Task: estimate the r²SCAN+rVV10 result for PaS2Cl (space group Cmcm, #63).
Answer: electron mass (along a) 4.0 m_e, electron mass (along c) 6.3 m_e and electron mass (along b) 30 m_e

Q: What does r2SCAN give for Sn3MgSc2 (space group C2/c, #15)?
A: The plasma frequency is 2.88 eV, the rms Fermi velocity is 4.08 ×10⁵ m/s, the resistivity times mean free path is 25.8 ×10⁻¹⁶ Ω m², the lowest plasma frequency is 2.53 eV, the highest plasma frequency is 3.34 eV and the resistivity times mean free path along best axis is 19.7 ×10⁻¹⁶ Ω m².

Q: What does r²SCAN+rVV10 give for Cs2NaYSb2 (space group Ibam)?
A: The nearest neighbours (Y–Sb) is 3.03 Å, the nearest neighbours (Na–Sb) is 3.24 Å and the nearest neighbours (Cs–Sb) is 3.91 Å.

Q: What does r2SCAN give for CaPd2Sb (space group Pnma)?
A: The mean Bader charge (Ca) is 1.43 e, the mean Bader charge (Pd) is -0.69 e and the mean Bader charge (Sb) is -0.05 e.

Q: What does r2SCAN give for Ra2Yb(BO3)2 (space group C2/m)?
A: The formation energy is -3.00 eV/atom.

When FePt (P4/mmm) is measured, the band gap is 0 eV (metallic, no gap).
Q: What does HSE06 give for FePt (iron platinum) (space group Cm, #8)?
A: The calculated band gap is 0.00 eV.

Task: estimate the r2SCAN result for SnNb3(PO4)6 (space group R3).
Answer: shear modulus 35.9 GPa, Young's modulus 91.1 GPa, Poisson ratio 0.27, density 3.31 g/cm³, hydrostatic bulk modulus 62.2 GPa and universal anisotropy index 1.4

Task: estimate the r2SCAN result for PrCo3P2 (space group Pmmn).
Answer: net moment without 4f moments 1.3 μB per formula unit, magnetisation without 4f moments 0.18 T and spin polarisation at Fermi level percent without 4f moments 32

Task: estimate the r2SCAN result for SrPd8Zn4 (space group I4/mmm).
Answer: mean Bader basin volume (Sr) 16.6 Å³, mean Bader basin volume (Pd) 17.7 Å³ and mean Bader basin volume (Zn) 11.9 Å³

Task: estimate the r²SCAN+rVV10 result for RbUBr6 (rubidium hexabromouranate(V)) (space group R-3, #148).
Answer: mean electron effective mass 6.90 m_e

Q: What does r²SCAN+U give for MoBaF5 (space group C2/c, #15)?
A: The elastic constant (C11) is 128 GPa, the elastic constant (C12) is 15.5 GPa, the elastic constant (C13) is 42.6 GPa, the elastic constant (C22) is 88.1 GPa, the elastic constant (C23) is 42.4 GPa and the elastic constant (C33) is 84.0 GPa.

Q: What does r²SCAN+U give for Ba3YFe2O9 (space group P-3m1)?
A: The mean Bader charge (Ba) is 1.58 e, the mean Bader charge (Y) is 2.17 e, the mean Bader charge (Fe) is 1.95 e and the mean Bader charge (O) is -1.20 e.